Calculated properties

C9H9CuNO2S [P-1] by r2SCAN+rVV10 → calculated band gap 1.39 eV
IrSn3Ge [C2/m, monoclinic] by r2SCAN meta-GGA → real part ε1 of the complex permittivity for 633 nm light 4.9, dielectric loss factor ε″ at 633 nm wavelength 35